Simulation summary

Sr2NH (R-3m) was studied in r2SCAN, where its mean Bader basin volume (Sr) equals 20.1 Å³, its mean Bader basin volume (N) equals 21.6 Å³ and its mean Bader basin volume (H) equals 17.2 Å³. Within r2SCAN, Ti3Ru4Ga (Pmmm) is found to have a volume of 14.2 Å³ per atom. Within HSE06, Li4Dy3YS8 (R-3m) (remark: 4f levels left out) is found to have a computed band gap of 2.85 eV. Ca2SI2 (R-3m) was studied in r2SCAN+rVV10, where its energy above hull equals 37 meV/atom, its cohesive energy equals 4.15 eV/atom, its density equals 3.78 g/cm³ and its formation energy with spin-orbit coupling equals -2.055 eV/atom.